Computed values

When AlH3(NMe3) adsorbed on bare Ru(0001) (non-dissociative adsorption, θ = 0.99 nm⁻²) is calculated with rev-vdW-DF2, the length of the shortest adsorbate-to-surface Al-Ru bond is 2.44 angstrom.
We ran rev-vdW-DF2 on Al(CH3)F2 adsorbate on RuAl(100), Al-terminated and found that its d(Al_ads–Ru_surf), shortest is 2.59 angstrom, its d_min(Al_ads-Al_surf) is 2.70 angstrom, its d(F_ads–Al_surf), shortest is 1.88 angstrom, its intra-adsorbate Al–C bond length is 1.96 angstrom, its intra-adsorbate C–H bond length is 1.10 angstrom and its intra-adsorbate Al–F bond length is 1.84 angstrom.